DFT results

r2SCAN+rVV10//rev-vdW-DF2 run on reaction Ir(EtCp)(chd)* → Ir(EtCp)* + chd* on Ir(111) precovered with 1.2 (EtCp) per nm², 1.61 nm² cell, chd: 1,3-cyclohexadiene (remark: the same calculation in rev-vdW-DF2 missed its lab check on clean surfaces' barriers; the clean surface's value is doubtful; it binds differently on the clean surface) finished: ΔE_a,app (covered − clean), with gas-phase reference states = 2.54 eV
RPBE//rev-vdW-DF2 run on reaction Ru(C6H6)(chd)* → Ru(cyclo[CCHCHCHCHCH])(chd)* + H* on Ru(0001) precovered with 1.3 chd per nm², 1.59 nm² cell, chd: 1,3-cyclohexadiene (remark: the search may have missed a lower arrangement of the layer) finished: ΔE_a,app (covered − clean), with gas-phase reference states = 0.55 eV
RPBE//rev-vdW-DF2 run on the reaction Sc(CH3NC(CH3)NCH2)* → Sc* + CH3NC(CH3)NCH2* on Al/Sc-terminated Al3Sc(111) precovered with 12.1 N per nm², 1.16 nm² cell (remark: the layer has a lower arrangement that the search missed; the surface itself rearranges; counts from the reactant's rearranged layer; the top may be too high, as its layer is in a higher form than the reactant's; may include a further rebuilding of the surface; only an estimate, as no saddle converged; it binds differently on the clean surface; the clean surface's value is doubtful) finished: ΔE_a,app (covered − clean), with gas-phase reference states = -2.35 eV
rev-vdW-DF2 run on reaction Al(Me-amd)(CH3)* → Al(Me-amd)* + CH3* on Al-terminated θ-CuAl2(001) precovered with 8.2 N per nm², 1.46 nm² cell, Me-amd: N,N'-dimethylacetamidinate (remark: this method missed its lab check on clean surfaces' barriers; the saddle has no imaginary mode on a rigid slab; the surface itself rearranges; the search may have missed a lower arrangement of the layer; may include a further rebuilding of the surface; it binds differently on the clean surface) finished: ΔE_a,app (covered − clean), with gas-phase reference states = -0.62 eV
RPBE//rev-vdW-DF2 run on the reaction Rh(cod)(Cp)* → Rh(cod)* + (Cp)* on Rh(111) precovered with 5.1 O per nm², 1.57 nm² cell, cod: 1,5-cyclooctadiene (remark: the clean surface's value is doubtful; the saddle is mainly another motion than the bond's breaking) finished: ΔE_a,app (covered − clean), with gas-phase reference states = 0.16 eV
RPBE//rev-vdW-DF2 run on reaction SiH3N(CH3)2* → N(CH3)2* + SiH3* on Si-terminated tetragonal MoSi2(112) precovered with 12.1 O per nm², in-plane cell area 1.24 nm² (remark: the layer has a lower arrangement that the search missed; the surface itself rearranges; may include a further rebuilding of the surface) finished: ΔE_a,app (covered − clean), with gas-phase reference states = 1.04 eV
r2SCAN+rVV10//rev-vdW-DF2 run on the reaction SiH4* → SiH3* + H* on Mo(110) precovered with 3.6 Br per nm², 1.12 nm² cell (remark: the same calculation in rev-vdW-DF2 missed its lab check on clean surfaces' barriers; the clean surface's value is doubtful) finished: ΔE_a,app (covered − clean), with gas-phase reference states = 0.31 eV
optB88-vdW//rev-vdW-DF2 run on the reaction Ni(iPr-amd)2* → Ni(CH3CH(CH3)NC(CH3)NC(CH3)CH3)(iPr-amd)* + H* on Al/Ni-terminated NiAl(110) precovered with 21.9 Ni per nm², 1.64 nm² cell, iPr-amd: N,N'-diisopropylacetamidinate (remark: the same calculation in rev-vdW-DF2 missed its lab check on clean surfaces' barriers; the barrier may be far too high, as the path may not begin at the reactant's lowest pose; the surface itself rearranges; the clean surface was searched harder than the layer; it binds differently on the clean surface) finished: ΔE_a,app (covered − clean), with gas-phase reference states = -1.76 eV